First-principles data

Crystal; Space group; Theory; Remark; Energy relative to the composition-weighted average of Sc₄SbTeSe₂ and Sc₄SbTeS₂ in their P2/m forms [meV per atom]
Sc₄SbTeSeS; P2/m, No. 10; LAK; doubtful: it includes the strain energy of another functional's geometry; -8.205